DFT results

formula & space group & case & method & remark & surface energy [J/m2] \\
\hline
BaSF & C2/m & (100) surface, 5.9 Å film & HSE12s & doubtful: it includes the strain energy of another functional's geometry & 0.60 \\
LuSn$_2$Zn(100) surface & P4/nmm, #129 & 8.5 Å film & DFT (PBEsol) & - & 1.02 \\
Nb3MoCN2 & Immm & (100) surface, 8.7 Å film & WC & doubtful: it includes the strain energy of another functional's geometry & 1.96 \\
BCaNPd(100) surface & P4/nmm, #129 & 16.8 Å film & PET-MAD-S 1.6 (machine-learned potential) & - & 1.32 \\
FeKMo$_2$O$_8$(10-10) surface & P-3m1, #164 & 14.8 Å film & LDA+U & doubtful: it includes the strain energy of another functional's geometry & 2.07 \\
Ag$_3$BaY$_2$(110) surface & P4/mmm, #123 & 5.2 Å film & r2SCAN+rVV10 & doubtful: it includes the strain energy of another functional's geometry & 0.94 \\
In$_2$MgRu(010) surface & Cmcm, #63 & 10.5 Å film & DFT (PBEsol) & - & 0.83 \\
MgIn2Ga & I-4m2 & (110) surface, 6.6 Å film & SevenNet-l3i5 (machine-learned potential) & - & 0.37 \\
Al6PAs5 & C2 & (100) surface, 6.0 Å film & r2SCAN+D3(BJ) & doubtful: it includes the strain energy of another functional's geometry & 1.06 \\
Co$_4$CuSe$_8$(001) surface & F-43m, #216 & 14.6 Å film & vdW-DF3-opt2 & doubtful: it includes the strain energy of another functional's geometry & 0.56 \\
C$_2$CrNb$_2$W(110) surface & P4mm, #99 & 6.7 Å film & r2SCAN meta-GGA & - & 2.27 \\
Ag$_2$CdGeSeTe$_3$(010) surface & Cm, #8 & 4.4 Å film & r2SCAN meta-GGA & - & 0.30 \\
C$_6$Nb$_2$Ta$_3$V(010) surface & C2/m, #12 & 14.0 Å film & r2SCAN+SOC & doubtful: it includes the strain energy of another functional's geometry & 3.35 \\
N2 P1 U2(10$\bar{1}$1) slab & #164 & film thickness 5.8 Å & DFT-LDA & doubtful & 2.27 \\
FeGaMn(110) surface & I4mm, #107 & 5.5 Å film & DFT (PBEsol) & doubtful: the cells may be in different spin or electronic states, so their differences needn't come from the stated change & 2.37 \\
Nb$_3$Ti$_7$(010) surface & C2/m, #12 & 9.2 Å film & r2SCAN meta-GGA & doubtful: it includes the strain energy of another functional's geometry & 2.01 \\
TiNbPdZn & P4mm & (110) surface, 7.9 Å film & PET-OMAD-S (machine-learned potential) & - & 1.82 \\
Mg8In3 & C2/m & (100) surface, 4.8 Å film & r2SCAN meta-GGA & - & 0.77 \\
Mo$_4$V$_5$(110) surface & I4/mmm, #139 & 19.3 Å film & r2SCAN+D3(BJ)-ATM & - & 3.14 \\
CdHg$_4$STe$_4$(010) surface & Imm2, #44 & 11.3 Å film & DFT (PBEsol) & - & 0.21 \\
B$_2$Ta$_3$(101) surface & P4/mbm, #127 & 8.7 Å film & r2SCAN meta-GGA & - & 3.83 \\
C$_2$CaRhRu(100) surface & I-4m2, #119 & 7.4 Å film & PET-OMAD-S (machine-learned potential) & - & 1.53 \\
tellurium(110) surface & Pm-3m, #221 & 8.9 Å film & HSE06 hybrid DFT & doubtful: it includes the strain energy of another functional's geometry & 0.34 \\
cesium dibromoiodate(I) & R-3m, #166 & (11-20) surface plane, 16.1 Å film & DFT (PBEsol) & - & 0.07 \\
TaW2Mo8 & C2/m & (110) surface, 8.3 Å film & HSE06 hybrid DFT & doubtful: it includes the strain energy of another functional's geometry & 3.64 \\
As$_3$GaIn$_3$P(11-20) surface & P3m1, #156 & 8.4 Å film & PET-OMAD-S (machine-learned potential) & - & 0.50 \\
MgO$_6$Sc$_2$Sn(10-10) surface & P-3m1, #164 & 5.8 Å film & DFT-LDA & doubtful: it includes the strain energy of another functional's geometry & 1.09 \\
GaInSb$_2$(010) surface & Pmn2$_1$, #31 & 18.0 Å film & DFT (PBEsol) & - & 0.47 \\
Mn$_3$Ni$_5$Pt$_2$(110) surface & Pmmm, #47 & 6.3 Å film & HSE06 hybrid DFT & doubtful: it includes the strain energy of another functional's geometry & 1.57 \\
Ru4RhNi & P3m1 & (11-20) surface, 5.3 Å film & DFT (PBEsol) & - & 3.43 \\
cadmium diarsenide(110) surface & Pna2$_1$, #33 & 9.9 Å film & HSE06 hybrid DFT & doubtful: it includes the strain energy of another functional's geometry & 0.41 \\
eta-AuSn$_4$(100) surface & Ccce, #68 & 13.1 Å film & DFT (PBEsol) & - & 0.69 \\